A neutral Sr vacancy (site 2 of 3) in Sr3Mn2FeO9 (P3m1) (45-atom cell) was studied in DFT (PBEsol), where its D(E) averaged from about 0.4 eV below to about 0.4 eV above E<sub>F</sub> equals 0.326 states/eV per atom, its degree of spin polarisation around E<sub>F</sub> equals 19.82 %, its total spin magnetic moment of the cell equals 10 μ_B and its maximum spin magnetic moment on a single atom equals 2.413 μ_B. Within mTASK, CsRbInBiI6 (R3) is found to have an effective mass of electrons of 0.21 m0. Within r2SCAN meta-GGA, aluminum at the tin position (next to 3 Si and 1 Sn) in ordered Sn<sub>0.3125</sub>Ge<sub>0.4375</sub>Si<sub>0.25</sub> (P3m1, trigonal) (substituted fraction x = 1/15) is found to have a theoretical highest occupied to lowest unoccupied eigenvalue gap of 0.000 eV. Within HSE06 hybrid DFT, YCuS<sub>2</sub> (P2<sub>1</sub>2<sub>1</sub>2<sub>1</sub>, orthorhombic) is found to have a theoretical maximum gap around the Fermi energy of 2.104 eV and a theoretical highest occupied to lowest unoccupied eigenvalue gap of 2.104 eV. The (100) surface plane of SrCuGa<sub>2</sub>Al (I-4m2, tetragonal) (10.5 Å slab) was studied in DFT (PBEsol), where its WF equals 3.76 eV. The (110) surface plane of ordered Sn<sub>0.25</sub>Ge<sub>0.75</sub> (I-42d, tetragonal) (d<sub>slab</sub> = 10.4 Å, hydrogen termination) was studied in HSE06 hybrid DFT, where its electron affinity χ equals 3.48 eV. A neutral ruthenium-on-lanthanum antisite defect (3-fold site) in CaLa<sub>2</sub>Ru (C2/m, monoclinic) (24 atoms per supercell) was studied in rev-vdW-DF2, where its D(E) averaged from about 0.4 eV below to about 0.4 eV above E<sub>F</sub> equals 0.875 states/eV per atom. O substituting for N (next to 1 Cr, 1 Ti and 4 W) in TiWCr2N2 (P4mm) (1 in 8) was studied in r2SCAN meta-GGA, where its D(E) averaged from about 0.4 eV below to about 0.4 eV above E<sub>F</sub> equals 0.397 states/eV per atom.